Calculated properties

| formula | symmetry | case | method | result | experiment |
|---|---|---|---|---|---|
| Zn6SeTe5 | P-4m2, No. 115 | - | WC | CBM effective mass 0.08 m_e | - |
| ScV3O6 | R3, No. 146 | - | DFT-HSE06 | volume per atom 10.5 Å³/atom | - |
| PdSb2 | Fm-3m, No. 225 | - | DFT-HSE06 | theoretical VBM–CBM gap 0.00 eV | PdSb2 (Pa-3): band gap = 0 eV (a metal, no gap) |
| HfTiSi | P4/nmm, No. 129 | +2.4% uniaxial strain parallel to [110] | MACE-MPA-0 (machine-learned potential) | lowest q = 0 optical phonon frequency ν_opt (minus sign if imaginary) 89.30 cm^-1 | - |
| BiTeS | C2/m, No. 12 | +3.6% strain along the [010] axis, no transverse cell relaxation | DFT (LDA) | uniaxial stress (+ tensile, − compressive) 2.034 GPa | - |
| BaCaZnTe3 | Cmcm, No. 63 | applied [001]–[100] shear of +6.75% | DD-PBE0 | theoretical smallest valence-to-conduction band gap at the same k-point 2.374 eV | - |
| Ti2Mo2Cu | I4/mmm | - | DFT-r2SCAN | formation energy -0.13 eV per atom | - |
| ordered Mg0.6Zn0.4S0.2Te0.8 | Cm, No. 8 | - | DFT-r2SCAN | orientationally averaged effective hole mass (harmonic average) 0.407 m_e | - |